BeZn3Te4 [P3m1] | GGA-PBEsol (remark: without LO-TO splitting) | highest phonon wavenumber at q = 0 (without LO–TO splitting) 461 cm⁻¹